[HSE06] zinc tantalate [C2, no. 5]: median ħω of optical transitions = 9.704 eV
[TASK] LaBiO₂I₂ [P4mm, no. 99]: median ħω of optical transitions = 7.014 eV
[HSE06] Al₃GaSe₂S₂Te₂ [P1, no. 1]: median ħω of optical transitions = 6.497 eV, mixing enthalpy with respect to Cc Ga₂SeSTe and Cc Al₂SeSTe = 3.800 meV per atom
[HSE06] Na2Li2HfO4 [P-1]: median ħω of optical transitions = 10.54 eV
[HSE06] Lu4Te3S3O [C2]: median ħω of optical transitions = 5.059 eV
[evGW0@r²SCAN] YCuMoWO8 [P1]: median ħω of optical transitions = 6.623 eV
[r²SCAN+D3(BJ)] scandium tantalate [P2/m, no. 10]: median ħω of optical transitions = 8.458 eV
[r2SCAN] BaN₃Cl [P2₁/m, no. 11]: median ħω of optical transitions = 8.553 eV